DFT results

r2SCAN+U run on IrMnO4 (Cmmm, No. 65) finished: mean Bader atomic volume of manganese = 7.3 Å³, mean Bader atomic volume of iridium = 11.4 Å³, mean Bader atomic volume of oxygen = 10.6 Å³
r2SCAN run on inverse Heusler Mn2NiGa (F-43m) finished: mean Bader atomic volume of manganese = 12.0 Å³, mean Bader atomic volume of nickel = 13.6 Å³, mean Bader atomic volume of gallium = 14.2 Å³
r2SCAN+rVV10 run on TbRbS2 (R-3m, No. 166) finished: mean Bader atomic volume of rubidium = 27.1 Å³, mean Bader atomic volume of terbium = 16.3 Å³, mean Bader atomic volume of sulfur = 32.6 Å³
r2SCAN run on Ni4Nb9Ge (I4/mcm, No. 140) finished: mean Bader atomic volume of niobium = 15.8 Å³, mean Bader atomic volume of nickel = 14.4 Å³, mean Bader atomic volume of germanium = 17.4 Å³
r2SCAN+rVV10 run on Bi5PdSr8 (I-4, No. 82) finished: mean Bader atomic volume of strontium = 22.0 Å³, mean Bader atomic volume of palladium = 45.0 Å³, mean Bader atomic volume of bismuth = 55.9 Å³
r2SCAN+rVV10 run on (NH4)2S2O5 (Pnma) finished: mean Bader atomic volume of nitrogen = 14.1 Å³, mean Bader atomic volume of hydrogen = 2.7 Å³, mean Bader atomic volume of sulfur = 10.2 Å³, mean Bader atomic volume of oxygen = 16.9 Å³
r2SCAN run on Cu6NiSc2 (C2/m, No. 12) finished: mean Bader atomic volume of scandium = 10.2 Å³, mean Bader atomic volume of nickel = 14.9 Å³, mean Bader atomic volume of copper = 14.2 Å³
r2SCAN+rVV10 run on Ca3Cu (Cmcm) finished: mean Bader atomic volume of calcium = 22.3 Å³, mean Bader atomic volume of copper = 61.9 Å³
r2SCAN run on Pt6Co5W (Cmmm, No. 65) finished: mean Bader atomic volume of tungsten = 12.5 Å³, mean Bader atomic volume of cobalt = 10.2 Å³, mean Bader atomic volume of platinum = 16.8 Å³
r2SCAN run on Ga8CuMg2 (P4/mmm, No. 123) finished: mean Bader atomic volume of magnesium = 6.2 Å³, mean Bader atomic volume of copper = 14.3 Å³, mean Bader atomic volume of gallium = 20.5 Å³
r2SCAN+rVV10 run on IrFeSr2 (R3m, No. 160) finished: mean Bader atomic volume of strontium = 34.4 Å³, mean Bader atomic volume of iron = 20.6 Å³, mean Bader atomic volume of iridium = 35.3 Å³
r2SCAN run on Al4Zn6Sr (P-6m2, No. 187) finished: mean Bader atomic volume of strontium = 19.4 Å³, mean Bader atomic volume of zinc = 19.5 Å³, mean Bader atomic volume of aluminum = 15.2 Å³
r2SCAN+rVV10 run on Cs2PrSmSe4 (P2/m) finished: mean Bader atomic volume of cesium = 38.0 Å³, mean Bader atomic volume of praseodymium = 20.9 Å³, mean Bader atomic volume of samarium = 19.1 Å³, mean Bader atomic volume of selenium = 39.0 Å³
r2SCAN run on Mg2GaAs (Cm) finished: mean Bader atomic volume of magnesium = 7.3 Å³, mean Bader atomic volume of gallium = 27.7 Å³, mean Bader atomic volume of arsenic = 44.6 Å³
r2SCAN run on Ga3Mg9Sr (C2/m, No. 12) finished: mean Bader atomic volume of strontium = 21.9 Å³, mean Bader atomic volume of magnesium = 12.6 Å³, mean Bader atomic volume of gallium = 47.9 Å³
r2SCAN run on MgPdAu (P63/mmc) finished: mean Bader atomic volume of magnesium = 5.4 Å³, mean Bader atomic volume of palladium = 19.2 Å³, mean Bader atomic volume of gold = 24.7 Å³